Computed values

step in which adsorbed CCHCHCHCHCC and adsorbed O react to give adsorbed CCHCHCCHCC and adsorbed OH on Ru(10-15) by harmonic transition-state theory on r2SCAN+rVV10//rev-vdW-DF2 (remark: the same calculation in rev-vdW-DF2 missed its lab check on barriers; the barrier may be far too high, as the path may not begin at the reactant's lowest pose) → 200 °C forward rate constant per site at unit coverages, log10(k/s⁻¹) -2.8, 300 °C forward rate constant per site at unit coverages, log10(k/s⁻¹) 0.1, 400 °C forward rate constant per site at unit coverages, log10(k/s⁻¹) 2.2, 300 °C reverse rate constant per site at unit coverages, log10(k/s⁻¹) -1.4
Al(CH3)2 + IrCl(CO)3 → Al(CH3)2Cl + Ir(CO)3 reaction with all species adsorbed on Al/Ir-terminated IrAl(110) by harmonic transition-state theory on optB88-vdW//rev-vdW-DF2 (remark: the same calculation in rev-vdW-DF2 missed its lab check on barriers) → 200 °C forward rate constant per site at unit coverages, log10(k/s⁻¹) 11.6, 300 °C forward rate constant per site at unit coverages, log10(k/s⁻¹) 11.9, 400 °C forward rate constant per site at unit coverages, log10(k/s⁻¹) 12.1, 300 °C reverse rate constant per site at unit coverages, log10(k/s⁻¹) 3.3
loss of one O atom from adsorbed MoO2I to the Mo(110) surface, leaving MoOI* and O*, at an oxygen precoverage of 6.2 atoms per nm², cell cross-section 1.12 nm^2 by harmonic transition-state theory on rev-vdW-DF2 (remark: this method missed its lab check on clean surfaces' barriers; the layer rearranges into a higher form than its reference, and a lower one may exist) → log10 of the forward rate constant in s⁻¹ at 200 °C 9.1, log10 of the forward rate constant in s⁻¹ at 300 °C 9.7, log10 of the forward rate constant in s⁻¹ at 400 °C 10.1, 300 °C reverse rate constant per site at unit coverages, log10(k/s⁻¹) 4.3
the reaction Al(CH3CH(CH2)CH3)(CH3CH(CH3)O)* → Al(CH3CH(CH3)O)* + CH3CH(CH2)CH3* on Al-terminated γ-TiAl(110) by harmonic transition-state theory on r2SCAN+rVV10//rev-vdW-DF2 (remark: the same calculation in rev-vdW-DF2 missed its lab check on barriers; the slab's lower magnetic state isn't used) → log10 of the forward rate constant in s⁻¹ at 200 °C 2.2, log10 of the forward rate constant in s⁻¹ at 300 °C 4.1, log10 of the forward rate constant in s⁻¹ at 400 °C 5.4, 300 °C reverse rate constant per site at unit coverages, log10(k/s⁻¹) 11.4
decomposition of adsorbed Al(CH3)3 to adsorbed Al(CH3)2 and CH3 over Al/Ni-terminated NiAl(110) with 22.4 preadsorbed nickel atoms per square nanometer, cell cross-section 0.94 nm^2 by harmonic transition-state theory on optB88-vdW//rev-vdW-DF2 (remark: the same calculation in rev-vdW-DF2 missed its lab check on clean surfaces' barriers; the surface itself rearranges; the program warned about an electronic state; the layer rearranges into a higher form than its reference, and a lower one may exist; an adsorbed state may be short-lived; may be too fast, as any rise to the separated fragments isn't counted) → log10 of the forward rate constant in s⁻¹ at 200 °C 10.1, log10 of the forward rate constant in s⁻¹ at 300 °C 10.6, log10 of the forward rate constant in s⁻¹ at 400 °C 10.9
the reaction cyclo[C(CH3)(O)CHCHCHCH]* → CH3C(O)CHCHCHCH* on Ir(111) by harmonic transition-state theory on optB88-vdW//rev-vdW-DF2 (remark: the same calculation in rev-vdW-DF2 missed its lab check on barriers) → log10 of the forward rate constant in s⁻¹ at 200 °C 6.1, log10 of the forward rate constant in s⁻¹ at 300 °C 7.4, log10 of the forward rate constant in s⁻¹ at 400 °C 8.4, log10(k_rev/s⁻¹) at 300 °C 5.0
dissociation of adsorbed SiHN(CH3)2 into adsorbed N(CH3)2 and SiH on the Si-terminated (112) surface of tetragonal WSi2 by harmonic transition-state theory on r2SCAN+rVV10//rev-vdW-DF2 (remark: the same calculation in rev-vdW-DF2 missed its lab check on barriers; the surface itself rearranges) → log10 of the forward rate constant in s⁻¹ at 200 °C 12.1, log10 of the forward rate constant in s⁻¹ at 300 °C 12.2, log10 of the forward rate constant in s⁻¹ at 400 °C 12.4
the reaction Rh(acac)(CO)2* + O* → Rh(CH3C(O)CHC(CH2)O)(CO)2* + OH* on Rh(111) precovered with 7.6 O per nm², 1.57 nm² cell, acac: acetylacetonate by harmonic transition-state theory on optB88-vdW//rev-vdW-DF2 (remark: the same calculation in rev-vdW-DF2 missed its lab check on clean surfaces' barriers; the layer rearranges into a higher form than its reference, and a lower one may exist; the search may have missed a lower arrangement of the layer; may be too fast, as any rise to the separated fragments isn't counted) → 200 °C forward rate constant per site at unit coverages, log10(k/s⁻¹) 3.2, 300 °C forward rate constant per site at unit coverages, log10(k/s⁻¹) 4.8, 400 °C forward rate constant per site at unit coverages, log10(k/s⁻¹) 5.9
CHOH_ads → CH_ads + OH_ads on Mo2N(001) (β phase, Mo/N surface termination) by harmonic transition-state theory on optB88-vdW//rev-vdW-DF2 (remark: the same calculation in rev-vdW-DF2 missed its lab check on barriers; the program warned about an electronic state; the saddle has no imaginary mode on a rigid slab) → log10 of the forward rate constant in s⁻¹ at 200 °C 10.7, log10 of the forward rate constant in s⁻¹ at 300 °C 11.1, log10 of the forward rate constant in s⁻¹ at 400 °C 11.4
dissociation of adsorbed MoO2I2 into MoOI2* and O* on Si-terminated Mo3Si(110) by harmonic transition-state theory on r2SCAN+rVV10//rev-vdW-DF2 (remark: the same calculation in rev-vdW-DF2 missed its lab check on barriers; it probably has a faster way to split) → log10 of the forward rate constant in s⁻¹ at 200 °C 5.0, log10 of the forward rate constant in s⁻¹ at 300 °C 6.4, log10 of the forward rate constant in s⁻¹ at 400 °C 7.5, 300 °C reverse rate constant per site at unit coverages, log10(k/s⁻¹) 7.0, common logarithm of the reaction probability per molecule striking the surface from the gas at 300 °C 0.0
the reaction AlBrI3* → AlI3* + Br* on Al-terminated Al3Ta(110) by harmonic transition-state theory on rev-vdW-DF2 (remark: this method missed its lab check on barriers; a bond is so stretched that an adsorbate may be little more than its pieces) → log10 of the forward rate constant in s⁻¹ at 200 °C 11.6, log10 of the forward rate constant in s⁻¹ at 300 °C 11.7, log10 of the forward rate constant in s⁻¹ at 400 °C 11.8
decomposition of surface-bound SiH2F2 to surface-bound SiHF2 and hydrogen adatom on W(110) by harmonic transition-state theory on rev-vdW-DF2 (remark: this method missed its lab check on barriers; it probably has a faster way to split) → log10 of the forward rate constant in s⁻¹ at 200 °C 12.5, log10 of the forward rate constant in s⁻¹ at 300 °C 12.6, log10 of the forward rate constant in s⁻¹ at 400 °C 12.7, 300 °C reverse rate constant per site at unit coverages, log10(k/s⁻¹) 11.0, common logarithm of the reaction probability per molecule striking the surface from the gas at 300 °C 0.0